Simulation summary

Calculations on B on N's site next to B on N's site in h-BN (space group P63/mmc) (at the measured lattice, charge +1, spin 1/2, about Cs symmetry, nucleus: B with 2 N at 1.44 to 1.45 Å and 1 B at 1.79 Å, 1.79 Å from the atom with the most spin, mean of 2 alike) with r2SCAN on HSE06 geometries (remark: in a test radical the isotropic part was over 25% off the all-electron value) yield a ¹¹B Fermi contact term A$_{iso}$ of -8.75 MHz and an A$_{dip}$(¹¹B) (A∥ = A$_{iso}$ + 2A_dip) of 0.61 MHz.